DFT results

Compound & Case & Theory & Remark & Result \\
\hline
electron-impact ion-pair formation from gas-phase ReF$_3$ giving ReF$_2$⁺ and F⁻ & - & r²SCAN-D4//ωB97X-D3(BJ) & not checked against measurements & thermochemical threshold energy at 0 K 10.58 eV \\
β-Si3N4(0001) with 6.0 NH2 and 6.0 NH per nm² & band of the bend of NH bonded to two Si (mixed with the antisymmetric Si-N stretch of NH bonded to two Si; one mode per cell) at the reacting site after the step N-H* + Hf(NMe2)4 → N-Hf(NMe2)3* + HNMe2, 1.5 nm² cell & rev-vdW-DF2 & not checked against measurements; the product may have lower forms & infrared intensity (per cell, field normal to the surface) 17 km/mol \\
SiCl2(CH3)2 adsorbed on Cu(111) & - & optB88-vdW//rev-vdW-DF2 & the same calculation in rev-vdW-DF2 missed its lab check on binding energies & harmonic free energy of adsorption at 10 Pa (200 °C) 0.65 eV; harmonic free energy of adsorption at 10 Pa (300 °C) 0.89 eV; harmonic free energy of adsorption at 10 Pa (400 °C) 1.12 eV \\
zinc oxide (ZnO) & Se at the O position, charge +1, spin 1/2, about C1 symmetry, nucleus: O with 4 Zn at 1.95 to 1.99 Å, 3.29 Å from the atom with the most spin & r²SCAN on HSE06 geometries & - & quadrupole coupling eQVzz/h of ¹⁷O -0.84 MHz; net spin on the atom (in its Voronoi cell) 0.039 electrons \\
amorphous InGaZnO4 of low density (4.75 g/cm³) & O atom (bonded to 2 In and 1 Ga; 2.82 Å from the defect) at an O vacancy (charge 0; the missing O was bonded to 2 Ga and 1 Zn; nearest metals Zn at 1.3 Å, Ga at 1.6 Å, Ga at 1.7 Å, Ga at 3.5 Å and In at 3.8 Å) & r2SCAN meta-GGA & such values missed their lab check; a learned potential made the glass; the sign means little, as η is near 1 & quadrupole coupling C_Q of ¹⁷O 4.55 MHz; field-gradient asymmetry η 0.94 \\
clean (0001) surface of ruthenium & reaction Hf(NMe2)4 → Hf(NMe2)3* + NMe2* (Hf(NMe2)4 = tetrakis(dimethylamido)hafnium) at a full inhibitor layer of butanoic acid (bound by nPrCOOH → C4H7O2* + ½ H2; 6.3 per nm²), less one molecule per cell,, in-plane cell area 1.57 nm² & r²SCAN+rVV10 & not checked against measurements; from a constrained structure, not a true saddle & transition-state energy (relative to the separated reactants) 3.89 eV; activation barrier (from the adsorbed state) 4.50 eV; shift of the transition-state energy by the inhibitor (inhibited less uninhibited surface, each at its best site) 7.09 eV \\
gaseous SbI & name: antimony monoiodide & ωB97M-V//ωB97X-D3(BJ) & - & Sb 5p share of the extra electron's orbital in the relaxed anion 93 %; I 5p share of the extra electron's orbital in the relaxed anion 6 %; root-mean-square radius of the extra electron's orbital in the relaxed anion 2.0 Å \\
CH$_3$* dissociation to CH$_2$* + H* on the IrAl(110) surface exposing both Al and Ir & - & RPBE//rev-vdW-DF2 & - & activation barrier from the adsorbed reactant 0.59 eV \\